Computed values

| Compound | Symmetry | Theory | Resistivity ρ at 300 K [uOhm cm] |
|---|---|---|---|
| L21 Co2VAl | - | PBEsol | 15 |
| Mn3SnGe2 | P6/mmm | PBEsol | 61 |
| SrNiGe3 | I4mm | r2SCAN | 20 |
| Ni2Ga2Al | P-3m1 | r2SCAN | 6 |
| LaNiGa3 | I4mm | r2SCAN | 23 |